Within r²SCAN, V3Co3Ga2 (space group Pn-3m) is found to have a net magnetic moment μ of 0.33 μB/atom.
Within r²SCAN, La2IrCuGe4 (space group Amm2) is found to have a volume-normalized absorption cross section of a small nanosphere in water (400–700 nm) of 16 μm²/μm³ and a volume-normalized absorption cross section of a small nanosphere in water (700–1350 nm) of 5.8 μm²/μm³.
MoNi6Ga (space group P4/mmm) was studied in r²SCAN, where its volume per atom equals 11.3 A^3/atom.
Within r2SCAN+rVV10, KYPo2 (space group R-3m) is found to have a density-of-states mass of conduction electrons of 1.4 m0, an effective density of states for electrons at room temperature of 4.3e+19 cm^-3, a spacing of the two lowest CBs of 1.67 eV, an effective mass of a hole (m*h) of 0.45 m0, a hole density-of-states effective mass of 0.87 m0 and an effective DOS Nv (T = 300 K) of 2e+19 cm^-3.
MgNiAu2 (space group I-4m2) was studied in r²SCAN, where its shear modulus G equals 44.8 GPa, its modulus of elasticity equals 121 GPa, its transverse contraction ratio equals 0.35, its density ρ equals 12.9 g/cm3, its bulk modulus −V(∂P/∂V) equals 137 GPa and its universal anisotropy factor AU equals 0.94.
RhGeS3 (space group P21/m) was studied in r2SCAN+rVV10, where its density of electronic states at εF equals 0.33 per eV per atom.
Within r²SCAN, ScZr4 (space group Imma) is found to have a computed energy gap of 0.00 eV.
NaCuHfS3 (space group Cmcm) was studied in r²SCAN, where its density-of-states mass of conduction electrons equals 1.1 m0, its effective density of states for electrons at room temperature equals 2.9e+19 cm^-3, its spacing of the two lowest CBs equals 0.02 eV, its effective mass of a hole (m*h) equals 0.70 m0, its hole density-of-states effective mass equals 1.7 m0 and its effective DOS Nv (T = 300 K) equals 5.5e+19 cm^-3.
CaAu2SnGe (space group P4/nmm) was studied in r²SCAN, where its real part of the dielectric function at 633 nm equals -0.82 and its imaginary part of the dielectric function at 633 nm equals 10.
Sc2CoAuGa4 (space group Amm2) was studied in r²SCAN, where its DOS at EF with SOC equals 0.39 per eV per atom.
Within r2SCAN+rVV10, the 119Sn Mössbauer spectrum of Rb2SnBr5Cl (space group I4mm) is found to have an isomer shift (IS) at the Sn site relative to CaSnO3 or SnO2 of 0.96 mm/s, a tin quadrupole splitting Δ of 0.01 mm/s, a tin electric field gradient (Vzz) of -0.117 ×10²¹ V/m² and an asymmetry parameter of the electric field gradient at Sn of 0.00.
Within r²SCAN, Am6MoO12 (space group R-3) is found to have a computed Eg (with SOC) of 0.00 eV.